Crystal  Space group  System  Theory  Remark  Result
dimerized Si(100) (2×1) with a single Br chemisorbed on every dimer atom  -  one impact of a neutral 25 eV Ar atom, incidence angle 0° from the normal, aiming point displaced 0.1 Å from the centre of the widest gap between the outermost atoms, closest approach of the incident line 1.90 Å to Si 1.2 Å down and 0.15 Å to Si 2.5 Å down from the top, substrate temperature 0 K, depths taken below the uppermost host atom, with negative values above it  r2SCAN molecular dynamics  the slab is thin for this impact; one trajectory, not a mean  depth of the projectile at t = 1.2 fs -5.02 Å; depth of the projectile at t = 7.1 fs -4.37 Å; depth of the projectile at t = 13 fs -3.72 Å; depth of the projectile at t = 19 fs -3.07 Å; depth of the projectile at t = 25.1 fs -2.42 Å; depth of the projectile at t = 31.4 fs -1.77 Å
gaseous Ta(O)Me  -  name: methyloxotantalum  binary-encounter-Bethe (BEB) theory on G0W0 levels//ωB97X-D3(BJ)  not checked against measurements; spin-contaminated  k<sub>ion</sub> (Maxwellian electrons, k<sub>BT</sub> = 2 eV) 8.7e-16 m³/s; k<sub>ion</sub> (Maxwellian electrons, k<sub>BT</sub> = 3 eV) 4.6e-15 m³/s; k<sub>ion</sub> (Maxwellian electrons, k<sub>BT</sub> = 5 eV) 2.2e-14 m³/s; k<sub>ion</sub> (Maxwellian electrons, k<sub>BT</sub> = 10 eV) 9e-14 m³/s
ferroelectric Pca2_1 Hf<sub>0.5</sub>Zr<sub>0.5</sub>O<sub>2</sub>(001) film sandwiched between O-terminated IrO<sub>2</sub>(100) electrodes under short-circuit conditions  -  8 cation planes thick, ordered alloy, rutile IrO2 strained to fit the film, abrupt single-domain model, polarization counted from cubic fluorite, with 1/2 O removed for each outermost cation at its top interface, polarized away from the top interface  PBEsol on r2SCAN+rVV10 geometries  not checked against measurements  through-thickness electric field in the film (positive along P, negative against it) -5.2 MV/cm
orthorhombic Sb<sub>2</sub>Se<sub>3</sub>  -  interstitial Li, Δμ<sub>i</sub> = 0 for all elements, relative to the elemental phases  r2SCAN+rVV10 with HSE06 band edges  a lower state may be missing; not checked against measurements  ΔH<sub>f</sub> (E<sub>F</sub> = E<sub>VBM</sub> + E<sub>g</sub>/2) -1.58 eV; stable charge state q at midgap E<sub>F</sub> 1 e
magnesium cadmium telluride Mg<sub>3</sub>CdTe<sub>4</sub>  P-43m  Cd-site Hf, ordered phase of the alloy  HSE06 hybrid DFT  spin-orbit coupling matters here, and is left out; less sure for a partly filled d or f shell; the host's gap may be too narrow  charge-state transition level (2+/+) referenced to the VBM 1.38 eV; charge-state transition level (2+/+) under the CBM 1.37 eV; charge-state transition level (+/0) referenced to the VBM 2.32 eV; donor ionization energy (+/0) 0.43 eV
zinc-blende GaAs  F-43m  O on As's site next to Se on As's site, charge +1, spin 1/2, about Cs symmetry, nucleus: Se with 4 Ga at 2.54 to 2.58 Å, part of the defect, 2.58 Å from the atom with the most spin  HSE06 hybrid DFT  this charge is never the stable one; the isotropic part lacks core polarization; in a test radical the isotropic part was over 25% off the all-electron value  ⁷⁷Se isotropic hyperfine constant a<sub>iso</sub> 108 MHz; anisotropic ⁷⁷Se hyperfine coupling constant b (A∥ = a + 2b) 21.9 MHz
theta-Al2O3  C2/m  F on O's site next to interstitial H, charge +1, spin 1/2, on the O site with 3 Al at a mean 1.83 Å, about C1 symmetry, nucleus: O with 3 Al at 1.73 to 1.84 Å, 2.51 Å from the atom with the most spin  r2SCAN on HSE06 geometries  this charge is never the stable one; in a test radical the isotropic part was over 25% off the all-electron value  ¹⁷O isotropic hyperfine coupling constant -40.7 MHz; axial component of the ¹⁷O hyperfine tensor, (A∥ − A<sub>iso</sub>)/2 -8.15 MHz
a free-standing (011) film of 5 cation layers cut from polar orthorhombic (Pmn21) HfO2  -  indexed on a 3.4 × 5.1 × 3.8 Å cell, at -3% biaxial strain, bare, faces named by its polarization as cut  r2SCAN+rVV10  not checked against measurements; the film left that phase as it relaxed, and what it became depends on the search  average metal–oxygen bond distance for O bonded to 2 cations at the negatively poled surface 1.97 Å; average net Bader charge of O with 2 cation neighbors at the P− surface -1.22 e; average metal–oxygen bond distance for O bonded to 3 cations at the negatively poled surface 2.10 Å; average net Bader charge of O with 3 cation neighbors at the P− surface -1.32 e; average metal–oxygen bond distance for O bonded to 4 cations at the negatively poled surface 2.17 Å; average net Bader charge of O with 4 cation neighbors at the P− surface -1.35 e
bare Ag(111)  -  ordered monolayer of the phosphonic acid C2H7O3P (R-PO(OH)2 → RPO3H* + ½ H2, R = ethyl), 4.63 molecules per nm², 1 per cell  rev-vdW-DF2  not checked against measurements  average reaction energy per adsorbate (uncoated surface and gas as reference, negative = favourable) -1.13 eV; SAM formation energy per area vs the unfunctionalized surface and gas-phase precursor (favorable when negative) -5.2 eV/nm²; bare-surface work function Φ<sub>0</sub> 4.77 eV
hexagonal La2O3  P-3m1  vanadium (V, which isn't a vacancy) on La's site, charge +1, spin 1/2, about Cs symmetry, nucleus: V with 4 O at 1.77 to 1.86 Å, part of the defect and with the most spin  DD-PBE0 on HSE06 geometries  -  Voronoi spin population of the atom 0.940 electrons
clean β-Si<sub>3</sub>N<sub>4</sub>(0001) surface  -  surface Si atom (bonded to 3 N, and to N of the adsorbate; 0.2 Å below the adsorbate-free surface's top heavy atom; one of 2 alike) beside reacted SiMe2(NMe2)2 (split into C6H17N2Si (on N and Si) and H (on N)), θ = 0.67 nm⁻²  PBEsol ΔSCF on r2SCAN+rVV10 geometries  its lab check passed, but had no case like this; the surface is metastable, as it has a lower form; other products may be lower  binding energy E<sub>b</sub> of the silicon 2p3/2 level with respect to the vacuum level of the surface without adsorbates (calibrated to one measured line) 107.40 eV; XPS chemical shift of Si 2p3/2 from the substrate component 0.68 eV
Se solute at the Σ5(210)[001] STGB in bcc Mo  -  one impurity atom per 0.89 nm²  r2SCAN meta-GGA  this method missed its lab check  min E<sub>seg</sub> vs. substitutional solute in bulk Mo (E<sub>seg</sub> < 0: segregation favored) -1.87 eV